Computed values

sodium osmium fluoride NaOsF₆ in #166 by r2SCAN+D3(BJ) -> hole conductivity effective mass (directional harmonic mean) 4.605 mₑ, maximum spin magnetic moment on a single atom 1.667 μ_B
cesium copper cadmium telluride CsCuCdTe₂ in #67 by LDA -> hole conductivity effective mass (directional harmonic mean) 0.738 mₑ